{"formula": "methyl-terminated OSG (SiCOH) with Me/Si ≈ 0.67 (Si₂₇C₁₈O₄₅H₅₄ cell)", "case": "reaction Si-O + H2S → Si-SH + H-O of one molecule with one Si-O bond, at one 1.63 Å bond picked for a low transition state, with the attacked Si bonded to 3 O and 1 C, and the leaving O to 2 Si at an angle of 140° to the bond, with the molecule beside it, before it reacts", "xc": "r2SCAN+rVV10", "remark": "the glass is a bond-switching model", "distance of the departing oxygen atom from the attacked silicon atom [angstrom]": 1.63, "Si–S distance (attacked atom to the molecule's S) [angstrom]": 3.86, "distance d(S–H) between the molecule's S and the H being transferred [angstrom]": 1.34, "internuclear distance r from the migrating H to the leaving-group O [angstrom]": 2.98}
{"formula": "amorphous SiO2", "case": "reaction Si-O + CH3OH → Si-OCH3 + H-O of one molecule with one Si-O bond, at one 1.61 Å bond picked as typical, with the attacked Si bonded to 4 O, and the leaving O to 2 Si at an angle of 158° to the bond, in the product", "xc": "r2SCAN+rVV10", "remark": "a learned potential made the glass", "distance of the departing oxygen atom from the attacked silicon atom [angstrom]": 3.24, "Si–O distance (attacked atom to the molecule's O) [angstrom]": 1.62, "distance d(O–H) between the molecule's O and the H being transferred [angstrom]": 2.13, "internuclear distance r from the migrating H to the leaving-group O [angstrom]": 0.96}
{"formula": "Si₃₆O₇₅H₆ model of amorphous SiO₂ with a 1:6 OH-to-Si ratio", "case": "reaction Si-O + HF → Si-F + H-O of one molecule with one Si-O bond, at one 1.62 Å bond picked for a low product, with the attacked Si bonded to 4 O, and the leaving O to 2 Si at an angle of 138° to the bond, in the product", "xc": "r2SCAN+rVV10", "remark": "the glass is a bond-switching model", "distance of the departing oxygen atom from the attacked silicon atom [angstrom]": 3.14, "Si–F distance (attacked atom to the molecule's F) [angstrom]": 1.59, "distance d(F–H) between the molecule's F and the H being transferred [angstrom]": 2.89, "internuclear distance r from the migrating H to the leaving-group O [angstrom]": 0.97}
{"formula": "OSG (SiCOH) with one methyl group per Si atom (modeled as Si₂₂C₂₂O₃₃H₆₆)", "case": "reaction Si-O + HBr → Si-Br + H-O of one molecule with one Si-O bond, at one 1.64 Å bond picked for a low transition state, with the attacked Si bonded to O at 1.62, O at 1.64, O at 1.65 and C at 1.84 Å, and the leaving O to 2 Si at an angle of 127° to the bond, at the transition state", "xc": "r2SCAN+rVV10", "remark": "the glass is a bond-switching model", "distance of the departing oxygen atom from the attacked silicon atom [angstrom]": 2.13, "Si–Br distance (attacked atom to the molecule's Br) [angstrom]": 2.50, "distance d(Br–H) between the molecule's Br and the H being transferred [angstrom]": 2.20, "internuclear distance r from the migrating H to the leaving-group O [angstrom]": 0.98}